ZrWMo2 (space group Fm-3m)
functional: HSE06
calculated band gap: 0.00 eV